Computed values

When In(101) on O-ended PtCoO2(01−11) (delafossite structure) is calculated with r2SCAN+rVV10, the interfacial spacing d is 1.15 Å.
We ran r2SCAN with HSE06 band edges on the erbium dihydride/aluminum nitride (10-10) interface (remark: this method failed its lab check; 4f levels left out) and found that its n-SBH is 2.24 eV and its p-SBH is 3.37 eV.
When CoSn2 on diamond(110) is calculated with r2SCAN with HSE06 band edges (remark: this method failed its lab check), the n-SBH is 4.18 eV and the p-SBH is 1.12 eV.
We ran r2SCAN on the V₃Sb/germanium(111) interface and found that its interface energy E_int is 1.06 J/m^2.
We ran r2SCAN+rVV10 with HSE06 band edges on tin sesquisulfide (001) (Pnma) with a Mo₅Ge₃(110) (I4/mcm) overlayer (remark: this method failed a lab check: a barrier's change between two metals on one substrate) and found that its n-SBH is 0.75 eV and its p-SBH is 0.47 eV.
We ran r2SCAN+rVV10 on Ta₂Ni(101) (I4/mcm) grown on copper indium telluride (103) (I-42d) (remark: this method failed a lab check: work of separation) and found that its work of separation is 2.55 J/m^2.
We ran r2SCAN+rVV10 with HSE06 band edges on a Bi₂Te₂Se/tungsten diselenide heterobilayer (remark: this method failed a lab check: barrier for holes) and found that its VBM of WSe₂ relative to Bi₂Te₂Se is 0.331 eV.
We ran r2SCAN+rVV10 on AlGaN₂(010) (Pmc2₁) grown on tantalum(100) (Im-3m) (remark: an idealized interface; this method failed its lab check) and found that its relaxed-ion inverse interface capacitance is -1.7 m²/F and its extra SiO₂-equivalent thickness with electronic and lattice screening is -0.6 Å.
We ran r2SCAN+rVV10 on P63/mmc MnSb(10-10) on P-4m2 AlInP2(100) [zincblende (110)] and found that its shortest interatomic distance across the interface is 2.55 Å and its interface dipole potential is -0.07 eV.
We ran r2SCAN+rVV10 with HSE06 band edges on Ibam Ti6Ge5(011) on Fm-3m CsH(111) (remark: this method failed a lab check: a barrier's change between two metals on one substrate) and found that its n-SBH is 2.60 eV and its p-SBH is 0.62 eV.
When P-6m2 MoP(10-10) on P63/m Ba4Ta2O9(10-10) is calculated with r2SCAN+rVV10 (remark: this method failed a lab check: work of separation), the work of separation is 0.31 J/m^2.
We ran r2SCAN+rVV10 on antimony(0001) bonded to vanadium carbide (110) and found that its interfacial spacing d is 2.07 Å.
When Ti₃AlC(110) (Pm-3m) grown on AlInN₂(100) (Pmc2₁) [wurtzite (11-20)] is calculated with r2SCAN+rVV10, the shortest interatomic distance across the interface is 1.92 Å and the interface dipole potential is 0.49 eV.
When the BaCu₂S₂(100) (Pnma)/barium titanate (100) (Amm2) heterojunction is calculated with r2SCAN+rVV10 with HSE06 band edges, the VBM of BaCu₂S₂ relative to BaTiO₃ is 2.91 eV and the CBM of BaCu₂S₂ relative to BaTiO₃ is 1.43 eV.
When strontium zirconate on top of gallium nitride is calculated with r2SCAN with hybrid band edges (remark: a learned potential made the glass), the VBM of GaN relative to SrZrO₃ is 0.844 eV.
We ran r2SCAN+rVV10 on aluminum fluoride (01-12) (R-3c) grown on potassium tetrachloropalladate(II) (001) (P4/mmm) and found that its work of separation is 0.12 J/m^2, its shortest interatomic distance across the interface is 2.87 Å and its interface dipole potential is 0.31 eV.